oxygen vacancy (V_O) close to the interface between amorphous La<sub>2</sub>O<sub>3</sub> and amorphous SiO<sub>2</sub>, 1.6 Å into the a-SiO<sub>2</sub> from interface 1
functional: r2SCAN
remark: one site in one model; the defect moves or rebonds away from this site; the same calculation in HSE06 missed its lab check
(+2/0) charge transition level above the VBM of amorphous La<sub>2</sub>O<sub>3</sub>: 1.88 eV